We ran HSE06 on the (010) surface of CuBiO2 (#12) (film thickness 9.0 Å) and found that its ionization potential is 4.94 eV.
We ran HSE06 on the (11-20) surface of HfTaCN (#166) (film thickness 7.9 Å) and found that its theoretical band gap is 0.00 eV.
We ran r2SCAN on Cd substituting for Au in Y3AuZn2 (P-3m1) (1 in 6) and found that its lattice constant a is 5.063 Å, its lattice constant c is 6.202 Å, its mean distance from the doped site to its 8 nearest neighbours is 3.165 Å and its change in volume per atom is 0.750 %.
When Lu substituting for Hf in Hf2Ge (I4/mcm) (1 in 16) is calculated with r2SCAN, the substitution energy is 0.45 eV.
We ran PBEsol on SrGaSi (#187) and found that its density of states within about 0.4 eV of the Fermi level is 0.363 states/eV per atom.
When a P substitutional on N (P_N) in TiWN (#109) (1 of 10 replaced) is calculated with r2SCAN, the density of states within about 0.4 eV of the Fermi level is 0.530 states/eV per atom.
We ran SCAN+rVV10 on the (11-20) surface of AlBN2 (#160) (film thickness 5.7 Å) and found that its ionization potential is 5.54 eV.
We ran PET-OMat-S (machine-learned potential) on Ge substituting for Si (site 7 of 8) in RuCoNi6Si8 (Pm) (1 in 16) and found that its substitution energy is 0.55 eV.